Simulation summary

The reaction PdBr* + Cl* + HBr(g) → PdBr2* + HCl(g) at a top Pd atom (originally bonded to 4 Cl) on α-PdCl2(110) (1.55 nm² cell) was studied in HSE06-D3(BJ)//r2SCAN+rVV10 (remark: not checked against measurements), where its reaction energy of ligand uptake equals -0.35 eV.
Within r2SCAN+rVV10, the reaction Hf(OCH3)3* + F* + Si(CH3)3(OCH3)(g) → Hf(OCH3)4* + SiF(CH3)3(g) at a top Hf atom (originally bonded to 6 F; already out on the surface, 6.3 Å from its lattice site) on fluorinated monoclinic HfO2(-111), with 18.3 F per nm² (in a rebuilt form of the surface, 1.31 nm² cell) (remark: not checked against measurements; includes a rearrangement of the surface; the surface has many rebuilt forms, and lower ones may exist; the surface is metastable, as it has a lower form) is found to have a reaction energy of ligand uptake of -0.33 eV.
Within RPBE//r2SCAN+rVV10, the reaction MnH* + Cl* + H2(g) → MnH2* + HCl(g) at a top Mn atom (originally bonded to 5 Cl) on (10$\bar{1}$4) facet of MnCl$_{2}$ (1.58 nm² cell) (remark: not checked against measurements; a state may be metastable) is found to have a reaction energy of ligand uptake of 1.50 eV.
The reaction Ga(PMe3)* + PMe3(g) → Ga(PMe3)2* at the added Ga atom (originally bonded to 6 F) on GaF3(01-12) with one added GaF3 unit (2.01 nm² cell) was studied in ωB97M-V//r2SCAN+rVV10 (remark: not checked against measurements; a state may be metastable), where its reaction energy of ligand uptake equals -1.47 eV.
Within rev-vdW-DF2//r2SCAN+rVV10, the reaction Mg(dmae)* + Hdmae(g) → Mg(dmae)2* + H* (on O) (dmae = 2-dimethylaminoethoxide) at a top Mg atom (originally bonded to 5 O) on bare MgO(100) (1.41 nm² cell) (remark: not checked against measurements; a state may be metastable; crowded by its periodic images) is found to have a reaction energy of ligand uptake of -0.88 eV.
The reaction Zn* + DME(g) → Zn(DME)* (DME = 1,2-dimethoxyethane) at a top Zn atom (originally bonded to 5 F) on (110) facet of ZnF$_{2}$ (1.65 nm² cell) was studied in ωB97M-V//r2SCAN+rVV10 (remark: not checked against measurements), where its reaction energy of ligand uptake equals -2.04 eV.
The reaction Sn(CH3COO)* + F* + CH3COOH(g) → Sn(CH3COO)2* + HF(g) at a top Sn atom (originally bonded to 6 F) on SnF4(001) (1.65 nm² cell) was studied in r2SCAN+rVV10 (remark: not checked against measurements), where its reaction energy of ligand uptake equals 0.04 eV.
Within HSE06-D3(BJ)//r2SCAN+rVV10, the reaction Zr(PEt3)* + PEt3(g) → Zr(PEt3)2* at the added Zr atom (originally bonded to 6 F) on β-ZrF$_{4}$(100) + 1 ZrF$_{4}$ unit (1.54 nm² cell) (remark: not checked against measurements; a state may be metastable; crowded by its periodic images) is found to have a reaction energy of ligand uptake of -1.37 eV.
Within r2SCAN+rVV10, the reaction Hf* + F* + H2O(g) → Hf(OH)* + HF(g) at a top Hf atom (originally bonded to 6 F) on HfF4(100) (1.52 nm² cell) (remark: not checked against measurements) is found to have a reaction energy of ligand uptake of 0.19 eV.
The reaction La(dmae)2* + F* + Hdmae(g) → La(dmae)3* + HF(g) (dmae = 2-dimethylaminoethoxide) at a top La atom (originally bonded to 9 F) on LaF3(0001) (1.33 nm² cell) was studied in ωB97M-V//r2SCAN+rVV10 (remark: not checked against measurements; a state may be metastable; crowded by its periodic images), where its reaction energy of ligand uptake equals 0.21 eV.
The reaction Zr(OCH3)3* + F* + CH3OH(g) → Zr(OCH3)4* + HF(g) at a top Zr atom (originally bonded to 6 F) on β-phase ZrF$_{4}$($\bar{1}$11) (1.80 nm² cell) was studied in RPBE//r2SCAN+rVV10 (remark: not checked against measurements; a state may be metastable), where its reaction energy of ligand uptake equals 0.91 eV.
The reaction Sc* + N2H4(g) → Sc(N2H4)* at a top Sc atom (originally bonded to 5 F) on ScF$_{3}$(100) at its fivefold site (1.62 nm² cell) was studied in r2SCAN+rVV10 (remark: not checked against measurements; includes a rearrangement of the surface), where its reaction energy of ligand uptake equals -2.07 eV.
Within r2SCAN+rVV10, the reaction Hf(NH2)* + Cl* + NH3(g) → Hf(NH2)2* + HCl(g) at a top Hf atom (originally bonded to 4 O and 3 Cl) on m-HfO$_{2}$($\bar{1}$11) chlorinated to 9.2 Cl per nm² (1.31 nm² cell) (remark: not checked against measurements; a state may be metastable; includes the strain of a crowded layer; may include a rearrangement of the surface) is found to have a reaction energy of ligand uptake of 0.17 eV.
The reaction Al(OiPr)* + F* + iPrOH(g) → Al(OiPr)2* + HF(g) at a top Al atom (originally bonded to 5 F) on α-AlF3(01-12) at its fivefold site (1.92 nm² cell) was studied in RPBE//r2SCAN+rVV10 (remark: not checked against measurements; a state may be metastable), where its reaction energy of ligand uptake equals 1.50 eV.
The reaction Hf* + F* + Zn(C2H5)2(g) → Hf(C2H5)* + ZnF(C2H5)(g) at a top Hf atom (originally bonded to 6 F) on amorphous-state HfOF$_{2}$ (1.39 nm² cell) was studied in RPBE//r2SCAN+rVV10 (remark: not checked against measurements; a state may be metastable; one site of one small amorphous model), where its reaction energy of ligand uptake equals 1.25 eV.
The reaction Y* + F* + HNMe2(g) → Y(NMe2)* + HF(g) at a top Y atom (originally bonded to 3 O and 3 F) on fluorinated bixbyite Y$_{2}$O$_{3}$(111) with 3.1 F/nm² (1.94 nm² cell) was studied in ωB97M-V//r2SCAN+rVV10 (remark: not checked against measurements), where its reaction energy of ligand uptake equals 1.99 eV.
Within ωB97M-V//r2SCAN+rVV10, the reaction Ag(py)* + pyridine(g) → Ag(py)2* (py = pyridine) at a top Ag atom (originally bonded to 4 Cl) on (100) facet of AgCl (1.81 nm² cell) (remark: not checked against measurements; a state may be metastable; the whole slab distorted, so it may not be the real surface) is found to have a reaction energy of ligand uptake of -0.72 eV.
The reaction Ga(tfac)* + Htfac(g) → Ga(tfac)2* + H* (on O) (tfac = trifluoroacetylacetonate) at a top Ga atom (originally bonded to 3 O) on bare (010) face of beta-phase Ga$_{2}$O$_{3}$ (1.37 nm² cell) was studied in HSE06-D3(BJ)//r2SCAN+rVV10 (remark: not checked against measurements; a state may be metastable; crowded by its periodic images; the surface is metastable, as it has a lower form), where its reaction energy of ligand uptake equals -2.34 eV.
Within HSE06-D3(BJ)//r2SCAN+rVV10, the reaction Ca(HCOO)* + F* + HCOOH(g) → Ca(HCOO)2* + HF(g) at a top Ca atom (originally bonded to 7 F) on (111) facet of CaF$_{2}$ (1.52 nm² cell) (remark: not checked against measurements) is found to have a reaction energy of ligand uptake of 0.06 eV.
The reaction Ba* + F* + SiCl4(g) → BaCl* + SiFCl3(g) at a top Ba atom (originally bonded to 7 F) on BaF2(111) (1.48 nm² cell) was studied in ωB97M-V//r2SCAN+rVV10 (remark: not checked against measurements), where its reaction energy of ligand uptake equals -0.85 eV.
The reaction Sr(CH3COO)* + F* + CH3COOH(g) → Sr(CH3COO)2* + HF(g) at a top Sr atom (originally bonded to 7 F) on (111) facet of SrF$_{2}$ (1.29 nm² cell) was studied in HSE06-D3(BJ)//r2SCAN+rVV10 (remark: not checked against measurements), where its reaction energy of ligand uptake equals 0.02 eV.
The reaction In* + en(g) → In(en)* (en = ethylenediamine) at a top In atom (originally bonded to 3 O and 3 F) on fluorinated bixbyite In$_{2}$O$_{3}$(111) with 3.4 F/nm² (1.78 nm² cell) was studied in rev-vdW-DF2//r2SCAN+rVV10 (remark: not checked against measurements), where its reaction energy of ligand uptake equals -1.35 eV.
The reaction Mg* + dmpe(g) → Mg(dmpe)* (dmpe = 1,2-bis(dimethylphosphino)ethane) at a top Mg atom (originally bonded to 5 Cl) on (10$\bar{1}$4) facet of MgCl$_{2}$ (1.56 nm² cell) was studied in r2SCAN+rVV10 (remark: not checked against measurements), where its reaction energy of ligand uptake equals -1.85 eV.
Within r2SCAN+rVV10, the reaction Cr(CH3)* + F* + Al(CH3)3(g) → Cr(CH3)2* + AlF(CH3)2(g) at a top Cr atom (originally bonded to 5 F) on CrF$_{3}$(01$\bar{1}$2) at its fivefold site (1.27 nm² cell) (remark: not checked against measurements; a state may be metastable) is found to have a reaction energy of ligand uptake of 0.12 eV.
Within r2SCAN+rVV10, the reaction In(OH)* + F* + H2O(g) → In(OH)2* + HF(g) at a top In atom (originally bonded to 6 F) on (01$\bar{1}$2) facet of InF$_{3}$ (1.17 nm² cell) (remark: not checked against measurements) is found to have a reaction energy of ligand uptake of 0.15 eV.